DFT results

Crystal; Symmetry; Theory; ΔHf [eV per atom]; lab value
InPd2Pr; P6_3/mmc; r2SCAN+rVV10; -0.83; -
InCaI3; Cmcm; r2SCAN+rVV10; -1.30; -
SnBrF3; P4/mmm; rev-vdW-DF2; -1.97; -
ZnBaGe; P6_3/mmc; r2SCAN; -0.60; -
Al2YCaSi2; P-6m2; r2SCAN; -0.53; -
cesium cyanide (CsCN); R3m; r2SCAN+rVV10; -0.42; CsCN (Pm-3m): formation enthalpy -121 kJ/mol (298.15 K)
Ir2RuLuB4; P2_1/m; PBEsol; -0.56; -
Zn2Ir; Cmcm; r2SCAN; -0.29; -
WHfNa2O6; R-3; HSE06; -2.56; -
rocksalt yttrium phosphide; Fm-3m; r2SCAN; -1.88; formation enthalpy -73.7 kcal/mol (NaCl type)
Cd5Li6; Ibam; PBEsol; -0.18; -
InHgNb3Ti3; Pmm2; r2SCAN; -0.11; -
RhBi3; Pnma; r2SCAN+D4; -0.12; -
V-phase AlSc2Si2; -; r2SCAN+rVV10; -0.76; -
MgRh2Al; Fm-3m; r2SCAN; -0.89; -
AuLiAs; F-43m; r2SCAN; -0.41; -
AgSrO2; P4/mmm; r2SCAN; -1.66; -
SrRh2Zn2; I4/mmm; r2SCAN; -0.35; -
ZnTh2; I4/mcm; r2SCAN; -0.17; -
CdInSbTe; R3m; r2SCAN+rVV10; -0.34; -
Cu2Pt2KSb2; R-3m; r2SCAN; -0.35; -
NiLaAsO; P4/nmm; r2SCAN; -2.05; -
Cs2TeS2; Imm2; r2SCAN; -0.98; -
fergusonite lutetium tantalate; C2/c; r2SCAN; -3.52; -
Rb3Ta2NCl10; I4/mmm; r2SCAN+rVV10; -1.95; -
Al3Ni2Ca; P6/mmm; PBEsol; -0.47; -
ThLi8O6; R-3; r2SCAN; -2.37; -
ZnSr2TeO6; I4/m; r2SCAN; -2.23; -
PbBi2Se4; Pnma; r2SCAN+rVV10; -0.49; -
AuV3N; Pm-3m; PBEsol; -0.70; -
Li2LaP2; I4/mmm; r2SCAN; -1.07; -
Te4I4Br4; I-4; r2SCAN+D4; -0.16; -